Computed values

H-terminated 4H-SiC(0001) (one H per surface Si atom), etch step (*C)2Si(OH)2 + H2O(g) + H2O(g) → (*C)Si(OH)3 + *CH + H2O(g) (H2O breaking the Si-C back bond, with a second H2O as the proton's relay; once the site has reacted with 1 H2O), 0.98 nm² supercell; r²SCAN+rVV10 (remark: on the hexagonally stacked one of this polytype's two terraces); vacuum-referenced highest occupied eigenvalue of the slab prior to the step -5.89 eV; energy of the lowest unoccupied state of the initial slab, referenced to vacuum -3.11 eV; position of the slab's highest occupied electronic level after the step and loss of any gaseous product (vacuum level set to zero) -5.64 eV; E_LUMO − E_vac of the slab (after the step, any gaseous product desorbed) -2.83 eV
dissociation of cyclo[CH(CH3)CH2CH2CH2CH2]* into cyclo[C(CH3)CH2CH2CH2CH2]* and H* on Sc/Si-terminated ScSi(010) (c < a < b setting); r²SCAN+rVV10//rev-vdW-DF2 (remark: the same calculation in rev-vdW-DF2 missed its lab check); forward activation barrier from the adsorbed reactant 1.21 eV; ETS relative to the gas-phase reactant 0.49 eV
O vacancy near the interface of HfO2/SiO2 on Si(001) (model 2), 2.0 Å into the amorphous HfO2 from interface 3, the second interface of SiO2 with HfO2, at a site bonded to 3 Hf, Fermi level at the VBM of Si, against O2 molecules; HSE (remark: one site in one model; not checked against measurements); defect formation energy E_f for q = 0 6.51 eV
amorphous In-Ga oxide (In:Ga = 1:5), O atom (bonded to 3 Ga at 1.80 to 1.93 Å), defect-free, quenched sample 7; HSE06 on r²SCAN geometries (remark: such values missed their lab check; a learned potential made the glass); C_Q(¹⁷O) 5.80 MHz
a single Ir adatom on monolayer MoSe2; HSE06+D3(BJ)//r²SCAN+rVV10 (remark: the same calculation in r2SCAN+rVV10 missed its lab check on metal adatoms); adatom binding energy relative to the free atom (negative = bound) -2.852 eV
intact Al-O bond near the interface of a-Al2O3 on SnO(001), 0.4 Å into the amorphous Al2O3 from interface 1, total charge 0, reaction: Al-O + HF → Al-F + H-O; HISS (remark: one path at one site in one model; the bonds that change differ from those named; an end point may not be fully relaxed; may include a change elsewhere in the stack; the path dips below its start; not checked against measurements); IS energy referenced to the separated reactants, neutral site and gas-phase HF 0.25 eV
the reaction TaH3* → TaH2* + H* on N-terminated ε-TaN(10-11); r²SCAN+rVV10//rev-vdW-DF2 (remark: this method puts whole depositions too far uphill); reaction energy at infinite separation of the adsorbed species -0.23 eV
hexagonal La2O3, vanadium atom occupying a La lattice site, overall spin moment 2 μB when the defect charge is 0, 3 μB when it is -1; DD-r²SCAN (remark: one vibration describes it poorly; from an extrapolated curve; such values missed their lab check); Huang–Rhys factor on the q = -1 potential energy surface, starting from the q = 0 structure 84
β-Si3N4(0001) with 6.0 OH and 6.0 NH per nm², ordered monolayer of the aminosilane C10H12F5NSi (O-H* + R-SiMe2(NMe2) → O-SiMe2R* + HNMe2, R = pentafluorophenyl), 2 molecules per nm², 1 per cell; rev-vdW-DF2 (remark: this kind of calculation missed its lab check; such tilts were far too large); off-normal tilt of the molecular chains 56 °
amorphous ternary oxide containing gallium and zinc in a mole ratio of 1 to 5, O atom (bonded to 1 Ga and 3 Zn; 2.68 Å from the defect) at an O vacancy holding two H (charge 0; as two H on metals; the missing O was bonded to 2 Ga and 1 Zn; nearest metals Ga at 1.8 Å, Zn at 2.0 Å, Ga at 2.8 Å, Zn at 3.2 Å and Zn at 3.3 Å); r²SCAN (remark: not checked against measurements; a learned potential made the glass; includes a lasting rearrangement of the glass; with the core hole its sign may differ); O 1s binding energy shift in the initial-state approximation, relative to the O mean in the pristine film 0.18 eV; ΔEB(O 1s, initial state) with respect to the same site in the defect-free cell -0.25 eV
cleavage of the Ge–O bond by HF in water for the GeH(SiH3)2-OH cluster model of SiGe, plus 3 explicit H2O, etchant conc. 1 M, proceeding associatively; ωB97M-V/SMD//B3LYP-D4 (remark: this method missed its lab check; no saddle was found, so a constrained structure stands in for it); electronic energy of TS2 (Ge-O bond cleavage) relative to the separated reactants -39.1 kJ mol⁻¹
wurtzite BeO (P6_3mc), F atom occupying an O lattice site paired with an O vacancy (F(O)–V(O)), charge -1, atom: Be with 2 O at 1.80 Å and 4 Be at 2.11 to 2.21 Å, 1.1 Å from the defect; HSE06 ΔSCF on r²SCAN geometries (remark: such values missed their lab check, which had only other elements); Be 1s core-electron binding energy shift (ΔCEBE) relative to the pristine lattice -3.15 eV
amorphous phase of In-Ga-Zn-O with 10:1:1 cation stoichiometry, In atom (bonded to 5 O; to 6 O without the defect; 3.85 Å from the defect) at an O vacancy holding two H (charge +2; as one H on metal and a hydroxyl; the missing O was bonded to 3 In and 1 Ga; nearest metals Ga at 1.8 Å, In at 2.2 Å, In at 2.5 Å, In at 2.8 Å and In at 3.6 Å); r²SCAN (remark: such values missed their lab check, which had only other elements; a learned potential made the glass; includes a lasting rearrangement of the glass; the sign means little, as η is near 1); indium-115 quadrupolar coupling C_Q 250 MHz; quadrupolar asymmetry parameter ηQ 0.96
surface reaction SiHCl3* → SiHCl2* + Cl* over CoSi(100) (Co/Si termination) at an acac coverage of 2.6 per nm², 1.56 nm² cell, acac: acetylacetonate; RPBE//rev-vdW-DF2 (remark: a lower path may have been missed; DFT didn't follow the whole path; the reactant is unbound in this method, so this means little); forward activation barrier from the adsorbed reactant 1.92 eV
tetragonal HfSiO4 (I4_1/amd), La atom occupying a Hf lattice site paired with a Si-on-Hf antisite defect (La(Hf)–Si(Hf)), charge -2, spin 1/2, about C1 symmetry, nucleus: O with 1 Si at 1.60 Å and 1 Hf at 2.10 Å, 2.6 Å from the atom with the most spin; HSE; Np↑ − Np↓ in the atom's PAW sphere 0.021 electrons
bixbyite In2O3 (Ia-3), Zr on In's site next to interstitial F, charge 0, on the In site with 6 O at 2.13 to 2.23 Å, atom: O with 1 Zr at 2.07 Å, 3 In at 2.08 to 2.61 Å and 1 F at 2.39 Å, 2.1 Å from the defect; HSE06 ΔSCF on r²SCAN geometries (remark: such values missed their lab check); O 1s core-electron binding energy shift (ΔCEBE) relative to the pristine lattice -0.42 eV
trigonal SiO2 (P3_121), (0001) surface plane, α-quartz structure, 16.2 Å slab, cut between atomic planes 0.54 Å apart, with O outermost on both sides, reconstructed in a cell of 4.91 × 8.51 Å, for the O atom 0.28 Å below the outermost atom; r²SCAN (remark: the slab may have begun to change phase, so it may depend on the thickness; the clean faces are a reconstruction, which may need heat to form; may depend on the slab's thickness); net Bader charge -1.62 e; nearest O–Si separation 1.61 Å
[WO2F(OH)3]³⁻(aq), doublet state, octahedral geometry; ωB97M-V/SMD//B3LYP-D4 with 12 explicit outer waters; total IAO charge on the outer water molecules -0.93 e
Zn_3 on single-layer MoTe2, minimum-energy configuration found, non-reacted with the surface; r²SCAN+rVV10 (remark: this method missed its lab check); binding energy per atom relative to isolated adatoms (positive = bound) 0.28 eV; E_detach (one atom to an isolated adatom) 0.61 eV; formation energy per atom with respect to bulk metal 1.19 eV; cluster binding energy per atom with respect to atoms in vacuum (> 0 if bound) 0.49 eV
Na interstitial in a-Ti47N33O20, relaxed from the largest voids, site-averaged; PBEsol on r²SCAN geometries (remark: the same calculation in r2SCAN missed its lab check; a learned potential made the glass; other atoms move most in some hops; single hops understate the barrier to diffusion); minimum single-hop barrier 1.19 eV; saddle-point energy of the lowest-barrier hop relative to bulk Na 1.63 eV
H diffusion along the (11-21)[1-100] symmetric tilt grain boundary in hcp Ru; r²SCAN (remark: this method missed its lab check); activation energy for diffusion along [1-100] (including any defect formation energy) 0.48 eV; activation energy for diffusion along [11-2-6] (including any defect formation energy) 0.48 eV; change in diffusion activation energy from bulk to boundary (direction of lowest activation energy) -0.04 eV; lowest grain-boundary diffusion activation energy relative to bulk, including the segregation energy -0.02 eV
bilayer of H-WSeTe (Te-W-Se from the bottom) on H-WSeTe (Se-W-Te from the bottom) in AbA BcB stacking, stacking written from the bottom layer up, anion sites capitalized; rev-vdW-DF2 (remark: not checked against measurements); calculated energy band gap 1.24 eV
Si–C bond-breaking reaction between H2O and the organosilicate low-k model compound Si(CH3)(OH)2-CH3 in the aqueous phase, 3 extra explicit water molecules, water only, dissociative route; PBE0-D3(BJ)/SMD//B3LYP-D4 (remark: this method missed its lab check; no saddle was found, so a constrained structure stands in for it); ΔG of TS2 vs. separated reactants (Si–O formation, 25 °C) 113.9 kJ mol⁻¹
SiH2(NEt2)2 adsorbed on fluorinated rutile TiO2(110), with 5.2 terminal F and 5.2 bridging F per nm², coverage 0.65 per nm², reacted: SiC8H22N2F (with F from the surface, unbound), 1 Si-H bond opened and 1 N-H bond formed; r²SCAN+rVV10 (remark: not checked against measurements; electrons probably enter the slab's conduction band, so it's sensitive to the cell and method; depends on the slab's thickness; the surface is metastable, as it has a lower form; other products may be lower); ΔE_ads, reactive, from the gas phase (exothermic < 0) -3.65 eV
cleavage of adsorbed Si3H8 to adsorbed SiH3SiHSiH3 plus adsorbed H on Ru/Si-terminated CsCl-type RuSi(110) precovered to 2.1 tmm per nm², 0.97 nm² cell, tmm: trimethylenemethane; rev-vdW-DF2 (remark: this method missed its lab check on clean surfaces' barriers; the surface itself rearranges; a bond is so stretched that an adsorbate may be little more than its pieces; the layer rearranges into a higher form than its reference, and a lower one may exist; the barrier may be far too high, as the path may not begin at the reactant's lowest pose); reverse activation barrier from the separately adsorbed products 0.80 eV
Hf substituted at the Zr position in non-crystalline Ni50Zr50, averaged over the different sites; r²SCAN (remark: a learned potential made the glass); atoms-in-molecules (AIM) charge on Hf 1.11 e; VB(Hf) 15.9 Å^3; Hf magmom 0 Bohr magnetons; shortest interatomic distance from Hf 2.53 Å
AlF3* on Rh(100); RPBE//rev-vdW-DF2 (remark: the same calculation in rev-vdW-DF2 missed its lab check); adsorption energy, with more negative values meaning stronger binding -0.68 eV; formation energy E_f with respect to solid aluminum and gaseous HF and H2 -4.19 eV
clean wurtzite ZnO(10-10), surface O atom (bonded to 3 Zn, and to Hf of the adsorbate; 0.2 Å below the adsorbate-free surface's top heavy atom; one of 2 alike) beside intact adsorbed HfCl4, at a coverage of 0.75/nm²; r²SCAN on r²SCAN+rVV10 geometries; atoms-in-molecules (AIM) charge on O in the ground state -1.26 e; Bader atomic charge q(O) in the core-hole final state, hole charge counted -0.80 e
gas-phase dissociative ionization e⁻ + P(NH2)(OtBu)2 → P(NH2)(OtBu)⁺ + OtBu + 2 e⁻; r²SCAN-D4//ωB97X-D3(BJ) (remark: not checked against measurements); 0 K thermochemical threshold energy 9.52 eV
reaction HfCp2NCl* → HfCp2Cl* + N* on Hf/N-terminated HfN(100); RPBE//rev-vdW-DF2 (remark: only an estimate, as no saddle converged); forward activation barrier from the adsorbed reactant 3.50 eV
gaseous Ni(OH)(hfac), name: (hexafluoroacetylacetonato)(hydroxo)nickel; binary-encounter-Bethe (BEB) theory on G0W0 levels//ωB97X-D3(BJ) (remark: not checked against measurements); maximum total electron-impact ionization cross section 22.9 Å²; E(σ_max) for electron-impact ionization 111 eV
alpha-Al2O3 (R-3c), Mg atom occupying an Al lattice site paired with an Y atom occupying an Al lattice site (Mg(Al)–Y(Al)), charge +2, spin 3/2, about C1 symmetry, nucleus: Mg with 5 O at 1.89 to 2.41 Å, part of the defect, 2.52 Å from the atom with the most spin; DD-PBE0 on HSE06 geometries; magnesium-25 quadrupole coupling constant eQV_zz/h 16.5 MHz; local spin population from Voronoi analysis -0.001 electrons